Calculated properties

RPBE predicts that Al at the Σ3 (112)[1-10] symmetric tilt grain boundary in fcc Rh (1.41 solute atoms per nm²) (remark: the same calculation in r2SCAN missed its lab check) has a segregation energy from its most stable site in bulk Rh (negative if bound) (most stable site) of -0.09 eV.